First-principles data

With DFT-r2SCAN, we obtain for LiZr2N3 [Immm] an average Bader charge of Li of 0.89 e, an average Bader charge of Zr of 2.33 e and an average Bader charge of N of -1.85 e. Calculations on orthorhombic TiPtP [Pnma] with DFT-r2SCAN yield a N(E$_F$) of 0.22 per eV per atom. With DFT-r2SCAN, we obtain for Mn2Al3Si [Fd-3m] a V/N of 13.8 A^3/atom. With r2SCAN+rVV10, we obtain for orthorhombic Zn$_2$I$_3$Br [Pmm2] a Br-site V$_{zz}$ of -26.7 ×10²¹ V/m², a Br quadrupolar asymmetry parameter η$_Q$ of 0.99, a magnitude of the Br quadrupole coupling constant of 199 MHz and a highest-frequency Br NQR line of 115 MHz. With DFT-r2SCAN, we obtain for cubic Sr$_3$Rh$_4$Ga$_4$ [I$\bar{4}$3m] an ε$_2$ at 3 eV excluding the intraband (Drude) term of 9.3 and an ε$_2$ at 5 eV excluding the intraband (Drude) term of 5.6. With r2SCAN+rVV10, we obtain for UNpBr6 [C2/m] a Br 4p orbital occupancy per atom of 5.3 and a VBM-referenced center of mass of the occupied Br 4p partial DOS of -3.93 eV. Calculations on bavsiite (BaVSi$_2$O$_7$) with r2SCAN+U yield a ∂E$_g$/∂p of 1.2 meV/GPa, a calculated V(dE_g/dV) of -0.08 eV, a calculated rate of change of the minimum vertical gap with the natural logarithm of volume of 0.05 eV, a slope of ln(magnetic moment) vs. ln(volume) of 0.14 and a bulk modulus (K) of 65.1 GPa. With DFT-r2SCAN, we obtain for PdAu2Zn8 [Imm2] a DOS(E$_F$) (with SOC) of 0.25 per eV per atom. With DFT-r2SCAN, we obtain for tetragonal Ta$_3$Mo$_2$Au [P4/mmm] a ratio of absorption cross-section to particle volume for a small sphere suspended in water at wavelengths of 400 to 700 nm of 11 μm²/μm³ and a ratio of absorption cross-section to particle volume for a small sphere suspended in water at wavelengths of 700 to 1350 nm of 4.0 μm²/μm³. Calculations on trigonal Ba$_3$SrGe$_2$O$_8$ [P$\bar{3}$m1] with GW (G₀W₀@r2SCAN) yield a calculated E$_g$^dir of 6.68 eV, a QP renormalization factor Z$_{VBM}$ of 0.77, a quasiparticle weight at the conduction band minimum of 0.85, a calculated E$_g$ (with SOC) of 6.66 eV and a calculated lowest direct energy gap with spin–orbit effects of 6.66 eV. Calculations on monoclinic Sr$_8$PtGa$_2$ [C2/m] with r2SCAN+rVV10 yield a ρ × λ (worst axis) of 66.2 ×10⁻¹⁶ Ω m² and a current spin polarization of -16 %. With r2SCAN+rVV10, we obtain for orthorhombic La$_4$C$_2$Cl$_5$ [Immm] a V/N of 24.5 A^3/atom. Calculations on tetragonal Zr$_3$FeRu$_2$ [P4/mmm] with DFT-r2SCAN yield a net spin moment of 0.00 Bohr magnetons per atom. Calculations on trigonal FrK$_2$I$_3$ [P$\bar{3}$m1] with r2SCAN+rVV10 yield an effective mass of electrons in the (001) plane of 0.36 m_0 and an electron m* (∥ c) of 0.37 m_0. Calculations on rhombohedral HfHTeCl [R3m] with r2SCAN+rVV10 yield a conduction-band density-of-states effective mass of 2.6 m_0, an effective density of states in the conduction band at room temperature of 1e+20 cm⁻³, a CB1–CB2 separation of 0.45 eV, a hole effective mass m$_p$* of 0.93 m_0, a valence band DOS mass of 3.1 m_0 and a 300 K effective density of valence-band states N$_V$ of 1.4e+20 cm⁻³. With DFT-r2SCAN, we obtain for hexagonal Ti$_3$Si [P6$_3$/mmc] a Ti-3d N(E$_F$) per eV per Ti atom of 0.99 and a Si-3p N(E$_F$) per eV per Si atom of 0.15.